First-principles data

With PBEsol, we obtain for Pd4Cd2Ag3 (Immm) a DOS within ~0.4 eV of EF of 0.400 states/eV per atom and a mixing energy relative to Pd₄Ag₅ and Pd₄Cd₅ in the I4/mmm structure of -33.35 meV/atom.
Calculations on S on the Se site (S(Se)) (site 1 of 2) in yttrium zinc selenide (Y₄ZnSe₃) (I4/mmm, No. 139) (1 out of 12) with r2SCAN+D3(BJ) yield a ΔE_sub of -0.5 eV.
With HSE06@PBE, we obtain for the (112̄0) surface plane of SnGeSeTe (R3m, No. 160) (d_slab = 8.4 Å) a calculated E_gap of 1.2 eV.
With HSE12, we obtain for Nb on the vanadium site (Nb(V)) in barium vanadium sulfide (Ba₂VS₄) (P2₁/m, No. 11) (1 out of 4) a DOS within ~0.4 eV of EF of 0.000 states/eV per atom, a total magnetic moment per cell of 4 μ_B and a max. atomic spin moment ms of 1.735 μ_B.